Calculated properties

At the r2SCAN+rVV10 level, orthorhombic CuTa₂Se₅ in Cmcm, orthorhombic shows a highest plasma frequency of 4.37 eV and a ratio of the highest to the middle plasma frequency of 3.1. At the HSE level, Sr3InRhO6 in R-3c shows a calculated band gap of 3.36 eV. At the phonons alone in r2SCAN, at 300 K level, SrPd2As2 in I4/mmm shows a mean free path of electrons at 300 K in r2SCAN of 5.4 nm. According to r²SCAN, Li2Cu2ZrS4 in C2/m has a density of 3.90 g/cm³, an energy above competing phases of 21 meV/atom and a cohesive energy of 4.37 eV/atom.